DFT results

## In3NiPt2La3 (P-62m)
PBEsol results
lowest ω_opt(Γ) (< 0 if imaginary): 72.65 1/cm

## CsKCd2P2 (P-3m1)
PBEsol+D3(BJ) results
remark: doubtful: it includes the strain energy of another functional's geometry
formation energy per atom: -0.31 eV/atom

## Sr2Pt3AgSn4 (P-4m2), neutral Ag-on-Pt antisite (4-fold site), 30-atom cell, from the pure elements
r2SCAN+D3(BJ) results
formation enthalpy: 0.93 eV

## Ga4TeS3 (Cm), I substituting for S (site 1 of 3), 1 in 12
vdW-DF3-opt1 results
remark: doubtful: it includes the strain energy of another functional's geometry
ΔE_sub: 1.54 eV

## TaPtS2Se2 (P3m1), Nb substituting for Ta, 1 in 4
HSE06 results
average DOS within approximately ±0.4 eV of the Fermi level: 0.247 states/eV per atom

## Ta2O5 (Cmmm)
vdW-DF2 results
theoretical largest eigenvalue gap in the neighborhood of the Fermi level: 2.349 eV
theoretical HOMO-LUMO energy gap ΔEHL: 2.349 eV
experiment: Ta2O5 (phase not stated): band gap = 4.2 eV (300 K)

## CdPSe2S, sheet
r2SCAN results
unit cell dimension a: 6.397 Å
lattice parameter b: 11.30 Å
vertical height h between the lowest and highest atoms: 3.580 Å

## GaPd2Y3 (P4/mmm), titanium substituting for yttrium (8-fold site), 1-in-12 replacement
r2SCAN results
average DOS within approximately ±0.4 eV of the Fermi level: 0.618 states/eV per atom

## Pb3SSe2 (P-3m1), (11-20) surface, 4.3 Å film
optB86b-vdW results
valence band maximum below the vacuum level: 4.88 eV

## Pt2YMg (1 1 0) surface (P4/mmm), film 7.3 angstroms in thickness
PBEsol results
mean NN distance: 2.753 Å
geometric slab thickness excluding atomic radii: 5.075 Å
minimum distance between any two atoms: 2.673 Å

## Ir3RuNi2Ba3As6 (F222)
PBEsol+DMFT results
maximum PM-phase persistent d-shell moment: 0.134 μ_B
largest instantaneous d-shell magnetic moment: 1.476 μ_B
QP mass enhancement: 1.118

## MnCaOS (1 0 0) surface (Cmc21), film 9.4 angstroms in thickness
HSE06 results
remark: not the ground state
electron affinity: 2.16 eV

## Mo3Nb2Ta (0 0 1) surface (Pmma), film 9.6 angstroms in thickness
HSE12s+SOC results
theoretical band gap Eg: 0.00 eV

## La2Mg (Cmcm)
r2SCAN results
V/N: 33.9 Å3/atom

## Pd6La2B (P-3m1), neutral palladium on the lanthanum site, 27 atoms/cell
r2SCAN+SOC results
average DOS within approximately ±0.4 eV of the Fermi level: 0.315 states/eV per atom

## ZrRhAs (P-62m), (10-10) surface, 5.7 Å film
PBEsol results
remark: doubtful: the cells may differ in a second way, such as a distortion that only some of them made, so their differences needn't come from the stated change
mean NN distance: 2.543 Å
geometric slab thickness excluding atomic radii: 4.237 Å
minimum distance between any two atoms: 2.433 Å